{"formula": "orthorhombic Ta2Al3", "sg": "Fdd2", "xc": "r²SCAN", "formation energy per atom [eV per atom]": -0.26, "measured": "Ta2Al3 (phase not stated): formation enthalpy -94.6 kJ/mol (298 K, Knudsen effusion mass spectrometry)"}
{"formula": "Li2NpBr6", "sg": "P-31c", "xc": "HSE", "calculated VBM–CBM gap [eV]": 3.16}
{"formula": "monoclinic Ba2CeSnS6", "sg": "P21/c", "xc": "r2SCAN+rVV10", "average partial charge on barium by Bader partitioning [e]": 1.53, "average partial charge on cerium by Bader partitioning [e]": 1.91, "average partial charge on tin by Bader partitioning [e]": 1.76, "average partial charge on sulfur by Bader partitioning [e]": -1.12}
{"formula": "tetragonal LaAu2As2", "sg": "I4/mmm", "xc": "r²SCAN", "plasma energy ħω_p [eV]": 4.61, "rms band velocity at the Fermi level [×10⁵ m/s]": 6.48, "resistivity–mean free path product (ρλ) [×10⁻¹⁶ Ω m²]": 15.9, "minimum plasma frequency [eV]": 2.95, "Drude plasma energy (maximum over directions) [eV]": 6.80, "ρλ product along the best axis [×10⁻¹⁶ Ω m²]": 7.76}
{"formula": "hexagonal HfVCAs", "sg": "P63mc", "xc": "r²SCAN", "second-order elastic constant C11 [GPa]": 324, "second-order elastic constant C12 [GPa]": 102, "second-order elastic constant C13 [GPa]": 131, "second-order elastic constant C33 [GPa]": 352, "second-order elastic constant C44 [GPa]": 168}
{"formula": "Cs3Rb3ZnCoO5", "sg": "Cm", "xc": "HSE", "magnitude of the largest Co magnetic moment within atomic spheres [μB]": 2.40, "magnitude of the largest O magnetic moment within atomic spheres [μB]": 0.16}
{"formula": "cubic Er3Al5O12", "sg": "Ia-3d", "xc": "r2SCAN shifted to the HSE06 gap", "direct absorption onset at α = 10 μm⁻¹ [eV]": 7.58, "direct absorption coefficient at 589 nm [per μm]": 0.00, "theoretical maximum power conversion efficiency of a 0.5 μm thick solar cell from direct absorption [%]": 0.0}
{"formula": "Rb2PuO5", "sg": "P4/mmm", "xc": "r²SCAN", "average partial charge on rubidium by Bader partitioning [e]": 0.90, "average partial charge on plutonium by Bader partitioning [e]": 2.74, "average partial charge on oxygen by Bader partitioning [e]": -0.91}
{"formula": "cubic Cs4Ag3NpBr12", "sg": "Im-3m", "xc": "r2SCAN+U", "mean atomic volume [A^3/atom]": 34.8}
{"formula": "tetragonal BaSr2CaNi", "sg": "P4/mmm", "xc": "r²SCAN", "NN Ca–Ni separation [Å]": 2.92, "NN Sr–Ni separation [Å]": 3.02, "NN Ba–Sr separation [Å]": 4.20}
{"formula": "orthorhombic Gd2CrSbO7", "sg": "Imma", "xc": "r2SCAN+U", "NN Sb–O separation [Å]": 1.97, "NN Cr–O separation [Å]": 2.02, "NN Gd–O separation [Å]": 2.20}
{"formula": "tetragonal Li3TaO4", "sg": "I4/mmm", "xc": "r²SCAN", "DOS effective mass md* of the conduction band [m₀]": 1.3, "electron effective density of states (Nc) at room temperature [per cm³]": 3.8e+19, "spacing of the two lowest CBs [eV]": 2.18, "effective mass of holes [m₀]": 1.9, "hole DOS effective mass [m₀]": 6.2, "NV (300 K) [per cm³]": 3.8e+20}
{"formula": "monoclinic MnSn2(BO3)2", "sg": "C2/m", "xc": "r2SCAN+U+rVV10", "second-order elastic constant C46 [GPa]": 3.9}
{"formula": "tetragonal CaRh2Ge2", "sg": "P4/nmm", "xc": "r²SCAN", "colour parameter L*": 79, "a* value": 7, "color parameter b*": 7, "chroma C*": 10}
{"formula": "tetragonal CuAl3", "sg": "P42/n", "xc": "r²SCAN", "colour parameter L*": 92, "a* value": -1, "color parameter b*": -2, "chroma C*": 2}
{"formula": "monoclinic ScZr2TiN4", "sg": "P2/m", "xc": "r²SCAN", "average partial charge on scandium by Bader partitioning [e]": 1.79, "average partial charge on zirconium by Bader partitioning [e]": 2.04, "average partial charge on titanium by Bader partitioning [e]": 1.82, "average partial charge on nitrogen by Bader partitioning [e]": -1.92}